According to r²SCAN+rVV10, a C atom (bonded to 3 H and In; one of 2 alike) of intact adsorbed InMe2Cl on (101) face of alpha-cristobalite SiO₂ carrying 4.9 hydroxyls per square nanometre as single silanols (at a coverage of 0.61/nm²) has a d(C–H) of 1.09 angstrom, a d(C–In) of 2.14 angstrom and a vertical offset Δz from the highest non-H atom of the pre-adsorption surface of 2.9 angstrom.